compound & functional & remark & result \\
\hline
Fm$\bar{3}$m RbBr(100) on Fddd InOF(011) & r2SCAN+rVV10 & - & interfacial work of separation 0.616 J m⁻²; minimum atom–atom distance between film and substrate 2.61 Å; dipole-induced potential shift at the interface -1.43 eV \\
F$\bar{4}$3m BP(110) on C2/c Ta$_2$O$_5$(110) & r2SCAN+rVV10 & - & interfacial work of separation 0.801 J m⁻²; minimum atom–atom distance between film and substrate 1.48 Å; dipole-induced potential shift at the interface 1.35 eV \\
Fm$\bar{3}$m SrO(100) on I4/mmm SrO$_2$(001) & r2SCAN+rVV10 & - & interfacial work of separation 1.01 J m⁻²; minimum atom–atom distance between film and substrate 2.41 Å; dipole-induced potential shift at the interface -1.00 eV \\
P6$_3$/mmc Ti$_2$InN(0001) on R$\bar{3}$m KLaTe$_2$(0001) & r2SCAN+rVV10 & this method failed a lab check: work of separation & interfacial work of separation 0.274 J m⁻² \\
P42/mnm RuO2(110) on I41/amd MoB(001) & r2SCAN+rVV10 & - & interfacial work of separation 2.97 J m⁻²; minimum atom–atom distance between film and substrate 1.38 Å; contact potential across the interface 0.789 eV \\
Fd$\bar{3}$m MgAl$_2$O$_4$(100) on R$\bar{3}$m CuCrO$_2$(1$\bar{1}$02) & r2SCAN+rVV10 & - & interfacial work of separation 1.26 J m⁻²; minimum atom–atom distance between film and substrate 1.92 Å; dipole-induced potential shift at the interface 1.59 eV \\
Fm$\bar{3}$m Ag(110) on F$\bar{4}$3m CdS(110) & r2SCAN+rVV10 & this method failed a lab check: work of separation & interfacial work of separation 1.09 J m⁻² \\
Fm$\bar{3}$m CaF$_2$(110) on I$\bar{4}$2d CuBSe$_2$(101) & r2SCAN+rVV10 & - & interfacial work of separation 0.525 J m⁻²; minimum atom–atom distance between film and substrate 1.40 Å; dipole-induced potential shift at the interface -1.45 eV \\
P$\bar{3}$m1 MgBr$_2$(0001) on Fm$\bar{3}$m SrO(100) & r2SCAN+rVV10 & - & interfacial work of separation 0.244 J m⁻²; minimum atom–atom distance between film and substrate 3.40 Å; dipole-induced potential shift at the interface -0.182 eV \\
Fm$\bar{3}$m NaBr(100) on F$\bar{4}$3m AgI(100) & r2SCAN+rVV10 & - & interfacial work of separation 0.204 J m⁻²; minimum atom–atom distance between film and substrate 2.81 Å; dipole-induced potential shift at the interface -0.991 eV \\
Fm$\bar{3}$m TiC(100) on R32 Ni$_3$Se$_2$(10$\bar{1}$1) & r2SCAN+rVV10 & - & interfacial work of separation 1.37 J m⁻²; minimum atom–atom distance between film and substrate 1.94 Å; contact potential across the interface -0.0346 eV \\
P4$_2$/mnm SnO$_2$(101) on Pnnm RuSb$_2$(010), coincidence cell 3 & r2SCAN+rVV10 & - & interfacial work of separation 1.28 J m⁻²; minimum atom–atom distance between film and substrate 1.97 Å; dipole-induced potential shift at the interface 0.578 eV \\
Pm$\bar{3}$m FeCo(110) on Fm$\bar{3}$m NaBr(100) & r2SCAN+rVV10 & this method failed a lab check: work of separation & interfacial work of separation 0.527 J m⁻² \\
R$\bar{3}$m NaInSe$_2$(10$\bar{1}$4) on R$\bar{3}$m NaInS$_2$(10$\bar{1}$4) & r2SCAN+rVV10 & - & interfacial work of separation 0.805 J m⁻²; minimum atom–atom distance between film and substrate 2.69 Å; dipole-induced potential shift at the interface 0.0565 eV \\
Bi(0001)/Ti-ended 211 MAX-type Ti$_2$AlN(0001) & r2SCAN+rVV10 & - & interfacial work of separation 1.71 J m⁻²; work of adhesion (capped at twice the metal surface energy) 0.622 J m⁻²; contact angle 0 deg; interlayer distance at the interface 2.42 Å \\
Pm-3m Pd3Sn(100) on Fm-3m CaS(100), fit 2 & r2SCAN+rVV10 & this method failed a lab check: work of separation & interfacial work of separation 1.38 J m⁻² \\
Im$\bar{3}$m Mo(110) on F$\bar{4}$3m BN(110) & r2SCAN+rVV10 & this method failed a lab check: work of separation & interfacial work of separation 3.24 J m⁻² \\
Fm$\bar{3}$m NaCl(100) on Pnnm RuSb$_2$(010) & r2SCAN+rVV10 & - & interfacial work of separation 0.199 J m⁻²; minimum atom–atom distance between film and substrate 3.39 Å; dipole-induced potential shift at the interface -0.205 eV \\
Pnma YScO3(001) on Fm-3m Ba2MgWO6(110) & r2SCAN+rVV10 & - & interfacial work of separation 1.57 J m⁻²; minimum atom–atom distance between film and substrate 2.08 Å; dipole-induced potential shift at the interface -0.0893 eV \\
P6$_3$/mmc Tc(0001) on R$\bar{3}$m CdCl$_2$(0001) & r2SCAN+rVV10 & this method failed a lab check: work of separation & interfacial work of separation 0.726 J m⁻² \\
Pm-3m KZnF3(100) on I4/mmm Ba2SnO4(001) & r2SCAN+rVV10 & - & interfacial work of separation 2.24 J m⁻²; minimum atom–atom distance between film and substrate 1.93 Å; dipole-induced potential shift at the interface 1.59 eV \\
Fm-3m Cu(111) on P6/mmm LaGa2(0001) & r2SCAN+rVV10 & - & interfacial work of separation 2.84 J m⁻²; minimum atom–atom distance between film and substrate 2.56 Å; contact potential across the interface 0.709 eV \\
F-43m CdSe(110) on P3121 Te(10-10) & r2SCAN+rVV10 & - & interfacial work of separation 0.437 J m⁻²; minimum atom–atom distance between film and substrate 3.18 Å; dipole-induced potential shift at the interface 0.595 eV \\
Fm-3m Cu(111) on P63/mmc Ru(10-10) & r2SCAN+rVV10 & - & interfacial work of separation 3.97 J m⁻²; minimum atom–atom distance between film and substrate 2.40 Å; contact potential across the interface -0.0610 eV \\